{"formula": "Mn2CoNi9", "sg": "P-3m1", "xc": "PBEsol+DMFT", "calculated band-gap energy [eV]": 0.00}